DFT results

* amorphous SiO₂ surface with an OH density of 4.1 nm⁻², reaction O-H* + MoO2Cl2 → O-MoO2Cl* + HCl at a full inhibitor layer of (dimethylamino)trimethylsilane (bound by SiMe3(NMe2) + H* → SiC3H9* + C2H7N; 2.8 per nm²), less one molecule per cell,, supercell area 1.45 nm², p_gas = 10 Pa: transition-state theory on HSE06-D3(BJ)//r2SCAN+rVV10 (remark: not checked against measurements; one patch of a glass that a learned potential made; the slab has a lower form; with estimated vibrations) log10 of the net turnover frequency in s⁻¹ at 250 °C, neglecting competing reactions -2.1, log10 of the net turnover frequency in s⁻¹ at 400 °C, neglecting competing reactions -1.7, log10 of the net turnover frequency in s⁻¹ at 550 °C, neglecting competing reactions -1.4
* bare W(110), reaction HfCpCl3 → C5H4Cl3Hf* + H* (by C-H scission; HfCpCl3 = trichloro(cyclopentadienyl)hafnium) at a full inhibitor layer of aniline (bound by aniline → C6H6N* + ½ H2; 2.0 per nm²), 1.48 nm² cell, gas at 10 Pa: transition-state theory on rev-vdW-DF2//r2SCAN+rVV10 (remark: not checked against measurements; assumes that the H is carried off; with estimated vibrations) log10 of the net turnover frequency in s⁻¹ at 150 °C, neglecting competing reactions 2.2, log10 of the net turnover frequency in s⁻¹ at 250 °C, neglecting competing reactions 1.4, log10 of the net turnover frequency in s⁻¹ at 350 °C, neglecting competing reactions 1.0
* amorphous Al₂O₃ surface with an OH density of 7.2 nm⁻², reaction O-[C3H9Si]* + HfCl4 → O-HfCl3* + [C3H9Si]Cl at a full inhibitor layer of (dimethylamino)trimethylsilane (bound by SiMe3(NMe2) + H* → SiC3H9* + C2H7N; 2.7 per nm²), less one molecule per cell,, supercell area 1.11 nm², p_gas = 10 Pa: transition-state theory on ωB97M-V//r2SCAN+rVV10 (remark: not checked against measurements; one patch of a glass that a learned potential made; the slab has a lower form; with estimated vibrations) log10 of the net turnover frequency in s⁻¹ at 150 °C, neglecting competing reactions -7.3, log10 of the net turnover frequency in s⁻¹ at 250 °C, neglecting competing reactions -3.4, log10 of the net turnover frequency in s⁻¹ at 350 °C, neglecting competing reactions -0.7
* clean (0001) facet of Ru, reaction HfCpCl3 → C5H4Cl3Hf* + H* (by C-H scission; HfCpCl3 = trichloro(cyclopentadienyl)hafnium) at a full inhibitor layer of acetic acid (bound by AcOH → C2H3O2* + ½ H2; 7.6 per nm²), less one molecule per cell,, supercell area 1.57 nm², p_gas = 10 Pa: transition-state theory on r2SCAN+rVV10 (remark: not checked against measurements; assumes that the H is carried off; with estimated vibrations) log10 of the net turnover frequency in s⁻¹ at 150 °C, neglecting competing reactions -12.9, log10 of the net turnover frequency in s⁻¹ at 250 °C, neglecting competing reactions -10.8, log10 of the net turnover frequency in s⁻¹ at 350 °C, neglecting competing reactions -9.4
* a-Si₃N₄ with 4.3 NH₂/nm² and 4.3 NH/nm², reaction [C4H10N]H* + HfCp(NMe2)3 → [C4H10N]Hf(C5H5)(NMe2)2* + HNMe2 (HfCp(NMe2)3 = (cyclopentadienyl)tris(dimethylamido)hafnium) at a full inhibitor layer of butylamine (bound by BuNH2 → C4H11N*; 1.7 per nm²), supercell area 1.16 nm², p_gas = 10 Pa: transition-state theory on optB88-vdW//r2SCAN+rVV10 (remark: not checked against measurements; a product has no bond to the surface, and might desorb; an unconfirmed saddle; its edge-sharing tetrahedra may be unusually reactive; one patch of a glass that a learned potential made; other bonds change too; the slab has a lower form; with estimated vibrations) log10 of the net turnover frequency in s⁻¹ at 150 °C, neglecting competing reactions 0.1, log10 of the net turnover frequency in s⁻¹ at 250 °C, neglecting competing reactions -0.5, log10 of the net turnover frequency in s⁻¹ at 350 °C, neglecting competing reactions -0.9